Within r2SCAN meta-GGA, RbV3O8 (space group P21/m, No. 11) is found to have an electronic dielectric permittivity ε_el (r2SCAN meta-GGA) of 4.17.

Within r2SCAN meta-GGA, Cu2AlBSe4 (space group I-4) is found to have an electronic dielectric permittivity ε_el (r2SCAN meta-GGA) of 7.83.

Within r2SCAN meta-GGA, Ca6SnO8 (space group Fm-3m, No. 225) is found to have an electronic dielectric permittivity ε_el (r2SCAN meta-GGA) of 3.35.

Within r2SCAN meta-GGA, KNaLaNbO5 (space group P4/nmm, No. 129) is found to have an electronic dielectric permittivity ε_el (r2SCAN meta-GGA) of 3.39.

CaNbO4 (space group P-1) was studied in r2SCAN meta-GGA, where its electronic dielectric permittivity ε_el (r2SCAN meta-GGA) equals 3.76.

Within r2SCAN meta-GGA, Zr3SnO8 (space group P-43m, No. 215) is found to have an electronic dielectric permittivity ε_el (r2SCAN meta-GGA) of 5.00.

Within r2SCAN meta-GGA, Ag3AsSe3 (space group R3c) is found to have an electronic dielectric permittivity ε_el (r2SCAN meta-GGA) of 9.62.

Within r2SCAN meta-GGA, Ag2ZnSiTe4 (space group I-42m, No. 121) is found to have an electronic dielectric permittivity ε_el (r2SCAN meta-GGA) of 9.73.

Within r2SCAN meta-GGA, Ba3W2O9 (space group R-3m) is found to have an electronic dielectric permittivity ε_el (r2SCAN meta-GGA) of 4.49.

Within r2SCAN meta-GGA, Sr6CdZr(BO3)6 (space group R-3) is found to have an electronic dielectric permittivity ε_el (r2SCAN meta-GGA) of 3.14.

RhAsSe (space group P213, No. 198) was studied in r2SCAN meta-GGA, where its electronic dielectric permittivity ε_el (r2SCAN meta-GGA) equals 18.54.

Within r2SCAN meta-GGA, Ag2CdSiS4 (space group Pmn21, No. 31) is found to have an electronic dielectric permittivity ε_el (r2SCAN meta-GGA) of 5.76.

Ga2AlAsSe3 (space group P1, No. 1) was studied in r2SCAN meta-GGA, where its electronic dielectric permittivity ε_el (r2SCAN meta-GGA) equals 7.65.

Within r2SCAN meta-GGA, 6H hexagonal perovskite Ba3SrTa2O9 is found to have an electronic dielectric permittivity ε_el (r2SCAN meta-GGA) of 3.71.

SiTeS (space group P21/c, No. 14) was studied in r2SCAN meta-GGA, where its electronic dielectric permittivity ε_el (r2SCAN meta-GGA) equals 5.70.

Within r2SCAN meta-GGA, HoCrO4Cl (space group C2/m, No. 12) is found to have an electronic dielectric permittivity ε_el (r2SCAN meta-GGA) of 3.96.

HfGeO4 (space group I41/amd, No. 141) was studied in r2SCAN meta-GGA, where its electronic dielectric permittivity ε_el (r2SCAN meta-GGA) equals 4.00.

ZnGa4As4S (space group R3m, No. 160) was studied in r2SCAN meta-GGA, where its electronic dielectric permittivity ε_el (r2SCAN meta-GGA) equals 9.98.

Sr3Ga2O6 (space group I4/mmm) was studied in r2SCAN meta-GGA, where its electronic dielectric permittivity ε_el (r2SCAN meta-GGA) equals 3.78.

Pr2O2Te (space group I4/mmm) was studied in r2SCAN meta-GGA, where its electronic dielectric permittivity ε_el (r2SCAN meta-GGA) equals 6.23.

hexagonal ZnTe (space group P63mc, No. 186) was studied in r2SCAN meta-GGA, where its electronic dielectric permittivity ε_el (r2SCAN meta-GGA) equals 7.64. In experiments on ZnTe (sphalerite, F-43m), the electronic permittivity is 7.28.

Cd3Te2Se (space group Cc, No. 9) was studied in r2SCAN meta-GGA, where its electronic dielectric permittivity ε_el (r2SCAN meta-GGA) equals 7.24.

Within r2SCAN meta-GGA, NaBiS2 (space group R-3m) is found to have an electronic dielectric permittivity ε_el (r2SCAN meta-GGA) of 7.63.

Within r2SCAN meta-GGA, SiAs4S8 (space group F-43m, No. 216) is found to have an electronic dielectric permittivity ε_el (r2SCAN meta-GGA) of 10.16.

In2TeS4 (space group I4/m, No. 87) was studied in r2SCAN meta-GGA, where its electronic dielectric permittivity ε_el (r2SCAN meta-GGA) equals 6.95.

CaZn2Se3 (space group Cc, No. 9) was studied in r2SCAN meta-GGA, where its electronic dielectric permittivity ε_el (r2SCAN meta-GGA) equals 5.45.

SbS2 (space group C2/m, No. 12) was studied in r2SCAN meta-GGA, where its electronic dielectric permittivity ε_el (r2SCAN meta-GGA) equals 10.68.

Within r2SCAN meta-GGA, BeGeN2 (space group Pna21, No. 33) is found to have an electronic dielectric permittivity ε_el (r2SCAN meta-GGA) of 4.90.

Within r2SCAN meta-GGA, AgCu2TaSe4 (space group P-42m, No. 111) is found to have an electronic dielectric permittivity ε_el (r2SCAN meta-GGA) of 6.00.

Within r2SCAN meta-GGA, TaAsO4 (space group Pnna) is found to have an electronic dielectric permittivity ε_el (r2SCAN meta-GGA) of 4.92.

ordered Ge0.125Si0.875 (space group I213, No. 199) was studied in r2SCAN meta-GGA, where its electronic dielectric permittivity ε_el (r2SCAN meta-GGA) equals 12.01.

Within r2SCAN meta-GGA, InNbO4 (space group P2/c, No. 13) is found to have an electronic dielectric permittivity ε_el (r2SCAN meta-GGA) of 4.80.